Simulation summary

Within DFT (r2SCAN), Ce<sub>3</sub>Ag<sub>4</sub>Sn<sub>4</sub> [Immm, orthorhombic] is found to have a nearest neighbours (Ag–Sn) of 2.77 Å, a nearest neighbours (Ce–Sn) of 3.27 Å and a nearest neighbours (Ce–Ag) of 3.33 Å. Within r2SCAN+rVV10, K<sub>2</sub>LaAcS<sub>4</sub> [P2/m, monoclinic] is found to have a nearest neighbours (La–S) of 2.92 Å, a nearest neighbours (Ac–S) of 2.98 Å and a nearest neighbours (K–S) of 3.22 Å. Ni<sub>6</sub>B<sub>2</sub>P [Immm, orthorhombic] was studied in DFT (r2SCAN), where its nearest neighbours (B–B) equals 1.83 Å, its nearest neighbours (Ni–B) equals 2.00 Å and its nearest neighbours (Ni–P) equals 2.21 Å. Ba6NiPd [P-31c] was studied in DFT (r2SCAN), where its nearest neighbours (Ba–Ni) equals 3.14 Å and its nearest neighbours (Ba–Pd) equals 3.20 Å. Within DFT (r2SCAN), Li3Tb2ErSe6 [C2/m] is found to have a nearest neighbours (Er–Se) of 2.83 Å, a nearest neighbours (Li–Se) of 2.83 Å and a nearest neighbours (Tb–Se) of 2.86 Å. Within DFT (r2SCAN), Sr3Au6Ge2Si [P-3m1] is found to have a nearest neighbours (Au–Si) of 2.44 Å, a nearest neighbours (Au–Ge) of 2.53 Å, a nearest neighbours (Sr–Ge) of 3.19 Å and a nearest neighbours (Sr–Au) of 3.31 Å. Within DFT (r2SCAN), FeAuZn6 [P4/mmm] is found to have a nearest neighbours (Fe–Zn) of 2.63 Å, a nearest neighbours (Zn–Zn) of 2.63 Å and a nearest neighbours (Au–Zn) of 2.74 Å. Within DFT (r2SCAN), Er<sub>2</sub>Re<sub>3</sub>Si<sub>5</sub> [P4/mnc, tetragonal] is found to have a nearest neighbours (Re–Si) of 2.45 Å and a nearest neighbours (Er–Si) of 2.83 Å. Within DFT (r2SCAN), Ni<sub>8</sub>Pt<sub>2</sub>Sb [C2/m, monoclinic] is found to have a nearest neighbours (Ni–Ni) of 2.47 Å, a nearest neighbours (Ni–Pt) of 2.50 Å and a nearest neighbours (Ni–Sb) of 2.58 Å. Within DFT (r2SCAN), BaInSn<sub>2</sub> [Pnma, orthorhombic] is found to have a nearest neighbours (Sn–Sn) of 2.91 Å, a nearest neighbours (In–Sn) of 2.98 Å and a nearest neighbours (Ba–In) of 3.52 Å. Within DFT (r2SCAN), U<sub>3</sub>B<sub>2</sub>C<sub>4</sub> [Immm, orthorhombic] is found to have a nearest neighbours (B–C) of 1.56 Å and a nearest neighbours (U–C) of 2.34 Å. Within DFT (r2SCAN), Ti<sub>4</sub>V<sub>2</sub>In<sub>3</sub>N<sub>3</sub> [C2/c, monoclinic] is found to have a nearest neighbours (Ti–N) of 2.06 Å, a nearest neighbours (V–N) of 2.06 Å and a nearest neighbours (V–In) of 2.94 Å. Within r2SCAN+rVV10, C<sub>10</sub>H<sub>7</sub>F<sub>3</sub>N<sub>2</sub>O<sub>2</sub> [P2<sub>1</sub>, monoclinic] is found to have a nearest neighbours (C–H) of 1.08 Å, a nearest neighbours (C–N) of 1.15 Å, a nearest neighbours (O–N) of 1.22 Å, a nearest neighbours (C–F) of 1.33 Å and a nearest neighbours (C–C) of 1.39 Å. Within r2SCAN+rVV10, LiMnIn<sub>4</sub>Se<sub>8</sub> [R3m, rhombohedral] is found to have a nearest neighbours (Li–Se) of 2.49 Å, a nearest neighbours (Mn–Se) of 2.58 Å and a nearest neighbours (In–Se) of 2.61 Å. Within DFT (r2SCAN), Sr2NiZn3Ga4 [P-4m2] is found to have a nearest neighbours (Ni–Ga) of 2.48 Å, a nearest neighbours (Zn–Ga) of 2.48 Å and a nearest neighbours (Sr–Zn) of 3.29 Å. Within r2SCAN+U, Na<sub>2</sub>MnF<sub>5</sub> [P2<sub>1</sub>/c, monoclinic] is found to have a nearest neighbours (Mn–F) of 1.84 Å and a nearest neighbours (Na–F) of 2.24 Å. Within r2SCAN+rVV10, hexagonal PrHoH2Br4 [P-6m2, #187] is found to have a nearest neighbours (Ho–H) of 2.25 Å, a nearest neighbours (Pr–H) of 2.25 Å, a nearest neighbours (Ho–Br) of 2.92 Å and a nearest neighbours (Pr–Br) of 3.01 Å. Within r2SCAN+rVV10, C<sub>14</sub>H<sub>12</sub>Cl<sub>2</sub>Cu<sub>2</sub>N<sub>6</sub> [C2/c, monoclinic] is found to have a nearest neighbours (C–H) of 1.08 Å, a nearest neighbours (N–N) of 1.31 Å, a nearest neighbours (C–N) of 1.36 Å, a nearest neighbours (Cu–N) of 1.94 Å and a nearest neighbours (Cu–Cl) of 2.36 Å. Within r2SCAN+rVV10, AgTcH<sub>2</sub>Cl<sub>8</sub> [P-1, triclinic] is found to have a nearest neighbours (H–Cl) of 1.39 Å, a nearest neighbours (Tc–Cl) of 2.33 Å and a nearest neighbours (Ag–Cl) of 2.48 Å. Within DFT (r2SCAN), LiYbGaF<sub>6</sub> [P-31c, trigonal] is found to have a nearest neighbours (Ga–F) of 1.90 Å, a nearest neighbours (Li–F) of 2.01 Å and a nearest neighbours (Yb–F) of 2.32 Å. Within DFT (r2SCAN), ScTaRh<sub>2</sub>Sb<sub>2</sub> [Pmn2<sub>1</sub>, orthorhombic] is found to have a nearest neighbours (Ta–Rh) of 2.52 Å, a nearest neighbours (Rh–Sb) of 2.63 Å and a nearest neighbours (Sc–Rh) of 2.72 Å. Within DFT (r2SCAN), YPt<sub>7</sub>Bi<sub>2</sub>P<sub>2</sub> [I4/mmm, tetragonal] is found to have a nearest neighbours (Pt–P) of 2.27 Å, a nearest neighbours (Pt–Bi) of 2.82 Å and a nearest neighbours (Y–Pt) of 2.82 Å. CaAg3Pd4O12 [Im-3] was studied in DFT (r2SCAN), where its nearest neighbours (Pd–O) equals 2.03 Å, its nearest neighbours (Ag–O) equals 2.04 Å and its nearest neighbours (Ca–O) equals 2.64 Å. Within DFT (r2SCAN), Ba<sub>12</sub>SrCa<sub>3</sub>Ru<sub>8</sub>O<sub>36</sub> [P-3m1, trigonal] is found to have a nearest neighbours (Ru–O) of 1.87 Å, a nearest neighbours (Ca–O) of 2.24 Å, a nearest neighbours (Sr–O) of 2.39 Å and a nearest neighbours (Ba–O) of 2.78 Å. Ca<sub>2</sub>AuZn<sub>2</sub>P<sub>3</sub> [P6<sub>3</sub>/mmc, hexagonal] was studied in DFT (r2SCAN), where its nearest neighbours (Au–P) equals 2.39 Å, its nearest neighbours (Zn–P) equals 2.48 Å and its nearest neighbours (Ca–P) equals 2.97 Å. Mn<sub>2</sub>PdN [R-3m, rhombohedral] was studied in DFT (r2SCAN), where its nearest neighbours (Mn–N) equals 2.05 Å and its nearest neighbours (Mn–Pd) equals 2.72 Å. Within r2SCAN+rVV10, C<sub>10</sub>H<sub>14</sub>Cl<sub>2</sub>CoN<sub>2</sub>O<sub>2</sub> [P-1, triclinic] is found to have a nearest neighbours (H–O) of 0.98 Å, a nearest neighbours (H–C) of 1.08 Å, a nearest neighbours (N–C) of 1.34 Å, a nearest neighbours (Co–O) of 2.08 Å and a nearest neighbours (H–Cl) of 2.13 Å. Sr4MgFe2O6S2 [P-4m2] was studied in DFT (r2SCAN), where its nearest neighbours (Fe–O) equals 1.90 Å, its nearest neighbours (Sr–O) equals 2.46 Å and its nearest neighbours (Mg–S) equals 2.48 Å. Within DFT (r2SCAN), NaBa<sub>4</sub>Al<sub>2</sub>B<sub>8</sub>O<sub>18</sub>Br<sub>3</sub> [P4<sub>2</sub>nm, tetragonal] is found to have a nearest neighbours (B–O) of 1.35 Å, a nearest neighbours (Al–O) of 1.75 Å, a nearest neighbours (Na–O) of 2.53 Å, a nearest neighbours (Ba–O) of 2.77 Å, a nearest neighbours (Na–Br) of 2.87 Å and a nearest neighbours (Ba–Br) of 3.21 Å. Within DFT (r2SCAN), NbPdPt [Pmmm, orthorhombic] is found to have a nearest neighbours (Pd–Pd) of 2.77 Å, a nearest neighbours (Nb–Pd) of 2.79 Å and a nearest neighbours (Nb–Pt) of 2.81 Å. Sc<sub>4</sub>ZnGa<sub>3</sub> [Pmm2, orthorhombic] was studied in DFT (r2SCAN), where its nearest neighbours (Zn–Ga) equals 2.58 Å, its nearest neighbours (Ga–Ga) equals 2.60 Å, its nearest neighbours (Sc–Ga) equals 2.84 Å and its nearest neighbours (Sc–Zn) equals 2.84 Å. HfTi<sub>2</sub>Fe<sub>9</sub> [R-3m, rhombohedral] was studied in DFT (r2SCAN), where its nearest neighbours (Fe–Fe) equals 2.39 Å, its nearest neighbours (Ti–Fe) equals 2.80 Å and its nearest neighbours (Hf–Fe) equals 2.81 Å.